{"compound": "orthorhombic HfZr2Sc3CoBi2", "space_group": "Amm2, #38", "method": "r2SCAN", "mean nearest-neighbour (NN) distance of scandium for a coordination number of 2 [Å]": 2.636}